| formula | case | method | remark | result |
|---|---|---|---|---|
| a-SiO2 with 4.1 OH/nm² | reaction O-H* + O-SiH3* → (O)2SiH2* + H2 (later ligand exchange; following O-H* + SiH3(NiPr2) → O-SiH3* + HNiPr2; the grafted Si is bonded to one O of the surface), cell cross-section 1.45 nm² parallel to the surface | r2SCAN+rVV10 | this method missed its lab check on barriers; one patch of a glass that a learned potential made | activation barrier 1.16 eV; reverse barrier (from the adsorbed products) 1.95 eV |
| 2×1-reconstructed Si(001) with all other surface sites terminated by H | reaction SnH2* → Sn* + H2(g) (elimination from an adsorbed fragment; the group's H leaves with one of its own H atoms) bridging neighbouring atoms of two dimers in one row (Si and Si), calculated in a cell of 2.36 square nanometers | HSE06-D3(BJ)//r2SCAN+rVV10 with a ωB97M-V cluster correction | not checked against measurements | activation barrier 1.84 eV; reverse barrier (from the adsorbed products) 1.30 eV |
| Si0.5Ge0.5(100)-(2×1) with its dimer atoms each bearing one Cl | etch step (*Ge)(*Si)SiCl2 + HCl(g) → (*Ge)SiCl3 + *SiH (HCl breaking the Si-Si back bond; once the site has reacted with 1 Cl2), simulation cell with a 1.22 nm² cross-section parallel to the surface | HSE06-D3(BJ)//r2SCAN+rVV10 | r2SCAN+rVV10 missed its lab check on barriers; includes the strain of a crowded layer; one random arrangement of the alloy | activation barrier (from the adsorbed state) 1.65 eV; transition-state energy (relative to the separated reactants) 1.47 eV; reverse barrier 2.52 eV; overall barrier (largest rise from any state to a later one) 1.65 eV |
| amorphous Si3N4 with 4.3 NH2 and 4.3 NH per nm² | reaction C6H5S* + H2 → PhSH + H* at a full inhibitor layer of benzenethiol (bound by PhSH + NH2* → C6H5S* + NH3; 3.4 per nm²), 1.16 nm² cell | optB88-vdW//r2SCAN+rVV10 | r2SCAN+rVV10 missed its lab check on layers' densities and losses; its edge-sharing tetrahedra may be unusually reactive; one patch of a glass that a learned potential made; the slab has a lower form | activation barrier (from the adsorbed state) 2.21 eV; transition-state energy (relative to the separated reactants) 2.12 eV; reaction energy (from the separated reactants to the adsorbed products) 0.25 eV; reaction energy (from the separated reactants to the separated products) 1.20 eV; desorption energy of the gaseous product 0.95 eV |